At the r2SCAN+rVV10 shifted to the HSE06 gap level, AuAlS₂ (Ibam) shows a calculated onset energy in excess of the band gap E_g of 0.44 eV, an optical absorption edge at 10 μm⁻¹ (direct transitions only) of 2.78 eV, a direct-transition absorption coefficient α(589 nm) of 0.00 per μm and a η_max of an ideal 0.5 μm thick solar cell (direct transitions only) of 10.1 %.
According to r2SCAN shifted to the HSE06 gap + SOC, SbTeAt (P3m1) has a calculated onset energy in excess of the band gap E_g of 0.03 eV, an optical absorption edge at 10 μm⁻¹ (direct transitions only) of 1.00 eV, a direct-transition absorption coefficient α(589 nm) of 52 per μm and a η_max of an ideal 0.5 μm thick solar cell (direct transitions only) of 8.7 %.